{"formula": "chlorine-passivated Si(100)-2×1 surface with a single Cl on every dimer atom", "case": "surface Si atom (bonded to Cl and 2 Si, and to C of the adsorbate; 1.9 Å below the adsorbate-free surface's top heavy atom; one of 2 alike) beside reacted CH2 (inserted into a surface Si-Si bond), adsorbate coverage of 0.85 per nm²", "xc": "r²SCAN ΔSCF on r²SCAN+rVV10 geometries", "remark": "other products may be lower", "Si 2p3/2 BE (vs. E_vac of the adsorbate-free surface, one-point calibration to experiment) [eV]": 105.91, "Si 2p3/2 binding energy shift relative to the substrate peak [eV]": 0.98, "Si 2p3/2 core-level shift excluding final-state screening, relative to the same line of the substrate [eV]": 0.51, "final-state (screening) contribution to the Si 2p3/2 binding energy shift from the substrate line [eV]": 0.47}
{"formula": "hydroxylated α-quartz SiO2(0001) (9.7 geminal OH/nm²)", "case": "Si atom (in Cl5Si2; bonded to 3 Cl and Si) of the adsorbed product of the step O-H* + Si2Cl6 → O-Si(SiCl3)Cl2* + HCl (SiCl3 = trichlorosilyl), adsorbate coverage of 0.70 per nm²", "xc": "HSE06 ΔSCF on r²SCAN+rVV10 geometries", "remark": "its lab check passed, but had no case like this; the product may have lower forms", "Si 2p3/2 BE (vs. E_vac of the adsorbate-free surface, one-point calibration to experiment) [eV]": 108.75, "Si 2p3/2 binding energy shift relative to the substrate peak [eV]": 0.01}
{"formula": "clean TiN(100)", "case": "Si atom (in C3H9Si; bonded to 3 C, and to N of the surface) of the adsorbed product of the step SiMe3(NHSiMe3) → SiMe3* + NHSiMe3*, adsorbate coverage of 0.86 per nm²", "xc": "PBEsol ΔSCF on r²SCAN+rVV10 geometries", "remark": "its lab check passed, but had no case like this; the program warned about the relaxation's electronic state; the product may have lower forms; the hole is probably overscreened in this small cell", "Si 2p3/2 core-level binding energy (CLBE, Fermi-level reference, aligned to one measured peak) [eV]": 101.53}
{"formula": "bare β-Si3N4(0001)", "case": "surface Si atom (bonded to 3 N, and to N of the adsorbate; 0.3 Å below the adsorbate-free surface's top heavy atom) beside intact adsorbed N2O, coverage 0.67 per nm²", "xc": "r²SCAN ΔSCF on r²SCAN+rVV10 geometries", "remark": "its lab check passed, but had no case like this; the surface is metastable, as it has a lower form", "Si 2p3/2 BE (vs. E_vac of the adsorbate-free surface, one-point calibration to experiment) [eV]": 107.36, "Si 2p3/2 binding energy shift relative to the substrate peak [eV]": 0.55, "Si 2p3/2 core-level shift excluding final-state screening, relative to the same line of the substrate [eV]": 0.65, "final-state (screening) contribution to the Si 2p3/2 binding energy shift from the substrate line [eV]": -0.10}